First-principles data

B3LYP-D4/C-PCM with no outer waters run on [VF₂(OH)(H₂O)₃] in aqueous solution, six-coordinate octahedral, total spin 1 finished: internuclear distance of the V–F bond = 1.892 Å, bond distance between vanadium and the hydroxyl oxygen = 1.867 Å, minimum V–O(H2O) bond distance = 2.131 Å, longest V–OH2 bond length = 2.236 Å